Simulation summary

Pm-3m TmIn3(111) on R-3m Ba3P2O8(0001) / r²SCAN+rVV10 / d_min (film–substrate) 2.08 Å / interface dipole barrier 1.98 eV
P4/mmm MnIr(112) on P-4m2 Si3Ge(112) [diamond structure (110)] / r²SCAN+rVV10 / d_min (film–substrate) 2.39 Å / interface dipole barrier -0.56 eV
Mo (110) (Im-3m)/CuGaS₂ (101) (I-42d) interface / r²SCAN+rVV10 / d_min (film–substrate) 2.33 Å / interface dipole barrier 0.04 eV
Fe (110) (Im-3m)/MgF₂ (100) (P4₂/mnm) interface / r²SCAN+rVV10 / d_min (film–substrate) 2.11 Å / interface dipole barrier 0.24 eV
Ccce AuSn4(010) on P42/mnm CoF2(110) / r²SCAN+rVV10 / d_min (film–substrate) 2.55 Å / interface dipole barrier -0.75 eV
Zr₂InN (0001) (P6₃/mmc)/Bi₂TeO₅ (100) (Aem2) interface / r²SCAN+rVV10 / d_min (film–substrate) 2.06 Å / interface dipole barrier -0.20 eV
HfH₂ (101) (I4/mmm)/MgB₉N (10-11) (R-3m) interface / r²SCAN+rVV10 / d_min (film–substrate) 1.39 Å / interface dipole barrier -0.24 eV
HfRu (110) (Pm-3m)/Bi₂In₄S₉ (001) (P2₁/m) interface / r²SCAN+rVV10 / d_min (film–substrate) 2.36 Å / interface dipole barrier -0.01 eV
Bi (01-12) (R-3m)/Si₂N₂O (010) (Cmc2₁) interface / r²SCAN+rVV10 / d_min (film–substrate) 2.81 Å / interface dipole barrier -1.75 eV
TiGe₂ (111) (Fddd)/6H SiC (10-10) interface / r²SCAN+rVV10 / d_min (film–substrate) 1.98 Å
YZn (110) (Pm-3m)/La₂Zr₂O₇ (110) (Fd-3m) interface / r²SCAN+rVV10 / d_min (film–substrate) 2.12 Å / interface dipole barrier 1.37 eV
Ti₂O₃ (11-20) (R-3c)/Te (10-10) (P3₁21) interface / r²SCAN+rVV10 / d_min (film–substrate) 2.65 Å / interface dipole barrier -0.72 eV